crystal  symmetry  case  theory  remark  result
Ag2Ni3Sn2  Cm  (010) surface, 6.0 Å film  r2SCAN+rVV10  -  DOS within ~0.2 eV of EF 0.676 states/eV per atom
triclinic ordered ZrSn0.5Si0.5O4  P-1  -  DFT (r2SCAN)  doubtful  effective mass of electrons 1.21 m₀